First-principles data

* an O vacancy with added 2 H near the interface of amorphous Al2O3 on β-Ga2O3(-201), 1.1 Å into the β-Ga2O3 from interface 1: DFT-r2SCAN (remark: one site in one model; not checked against measurements) binding energy (positive if bound) relative to 2 separate atoms of interstitial H 4.3 Å into the β-Ga2O3 (Fermi level at the CBM of β-Ga2O3) 0.08 eV